First-principles data

Compound & Symmetry & System & Theory & Remark & Result \\
\hline
otherwise H-covered Si(001)-2×1 & - & band of the Ge-H stretch of GeH bonded to Ge and two Si (one mode per cell) at the reacting site after the step H2O(g) → OH* + H* (at the two atoms of one dimer (bare Ge and bare Ge)), 2.4 nm² cell & rev-vdW-DF2 & the product may have lower forms & harmonic wavenumber 1980 cm-1 \\
hydroxylated m-HfO2(-111) (2.3 terminal OH and 2.3 μ-OH per nm²) & - & band of the bend of OH bonded to two Hf (the higher in wavenumber of 2 such; 2 modes per cell) at the reacting site before the step O-H* + MoO2Cl2 → O-MoO2Cl* + HCl, simulation cell of 1.3 nm² & r²SCAN+rVV10 & such values missed their lab check in r2SCAN+rVV10 & harmonic wavenumber (intensity-weighted mean) 1084 cm-1; harmonic wavenumber with D in place of H 786 cm-1 \\
β-gallium oxide & C2/m, No. 12 & pair made of C replacing O and Zn replacing Ga (C_O–Zn_Ga), charge +3, at a 4-fold site of Ga and a 3-fold site of O, C1 symmetry, local vibrational mode: the highest of 3, mainly a stretch of O-C & PBEsol at r²SCAN's lattice & its lab check passed, but had no case like this & harmonic wavenumber 1476 cm-1 \\
α-cristobalite SiO2(101) surface with 4.9 single silanol groups per nm² & - & band of the rock of CH3 bonded to Si (mixed with the antisymmetric Si-C stretch of CH3 bonded to Si; the 4th highest in wavenumber of 4 such; one mode per cell) at the reacting site after the step O-H* + SiMe3Cl → O-SiMe2Cl* + CH4, simulation cell of 1.6 nm² & r²SCAN+rVV10 & such values missed their lab check in r2SCAN+rVV10; the product may have lower forms & harmonic wavenumber 699 cm-1; harmonic wavenumber with D in place of H 549 cm-1 \\
NH2/NH-terminated β-Si3N4(0001) (6.0 NH2 nm⁻², 6.0 NH nm⁻²) & - & gain peak (mostly the antisymmetric C-H stretch of CH3 bonded to Si) in the infrared difference spectrum (after less before, reacting groups only, field normal to the surface, 20 cm-1 line width) of the step N-H* + SiMe3Cl → N-SiMe2Cl* + CH4, simulation cell of 1.5 nm² & r²SCAN+rVV10 & such values missed their lab check in r2SCAN+rVV10; the product may have lower forms & harmonic wavenumber 3113 cm-1 \\
clean GaN(0001)-2×2 with Ga adatoms & - & band of the Ga-O stretch of OH bonded to Ga (one mode per cell) at the reacting site after the step H2O(g) → OH* + H* (at an adatom and the nearest rest atom (bare Ga and bare Ga)), simulation cell of 1.0 nm² & r²SCAN+rVV10 & the product may have lower forms & harmonic wavenumber 635 cm-1; harmonic wavenumber with D in place of H 648 cm-1 \\
clean (0001) surface of ruthenium & - & band of the C-H stretch of CH3 bonded to Ru and Si (the 2nd highest in wavenumber of 3 such; one mode per cell) at the reacting site before the step Cl* + SiMe3* → SiMe3Cl (earlier: SiMe3Cl dissociates at its bond to Cl), simulation cell of 1.0 nm² & r²SCAN+rVV10 & such values missed their lab check in r2SCAN+rVV10 & harmonic wavenumber 2652 cm-1; anharmonic wavenumber (Morse estimate) 2521 cm-1; harmonic wavenumber with D in place of H 1936 cm-1 \\
Ge(100)-(2×1) with 0.5 ML OH and 0.5 ML H (one of each on every dimer, OH all on one side of the row) & - & gain peak (mostly the antisymmetric C-H stretch of CH3 bonded to N) in the infrared difference spectrum (after less before, reacting groups only, field normal to the surface, 20 cm-1 line width) of the step O-H* + Hf(NEtMe)4 → O-Hf(NEtMe)3* + HNEtMe, simulation cell of 1.3 nm² & r²SCAN+rVV10 & the product may have lower forms & harmonic wavenumber 2986 cm-1 \\
α-Al2O3 & R-3c & C on O's site next to interstitial H, charge -1, C1 symmetry, local vibrational mode: the highest of 4, mainly a stretch of C-H & RPBE at r²SCAN's lattice & - & harmonic wavenumber 3136 cm-1 \\